formula; symmetry; method; result
Cs2GeI2Cl4; I4/mmm, No. 139; DFT (r2SCAN); "mass per unit volume 3.88 g cm⁻³; energy above the convex hull of competing phases 36 meV/atom; E_coh per atom 2.84 eV per atom"
VRh4Pt4; I4/mmm, No. 139; DFT (r2SCAN); "mass per unit volume 16.08 g cm⁻³; energy above the convex hull of competing phases -38 meV/atom; E_coh per atom 5.77 eV per atom; D(EF) 0.76 per eV per atom"
MgBe2Te3; Cc; DFT (r2SCAN); "mass per unit volume 4.52 g cm⁻³; energy above the convex hull of competing phases 45 meV/atom; E_coh per atom 3.31 eV per atom"
InAlTe3; Cc, No. 9; DFT (r2SCAN); "mass per unit volume 4.98 g cm⁻³; energy above the convex hull of competing phases 4 meV/atom; E_coh per atom 3.06 eV per atom"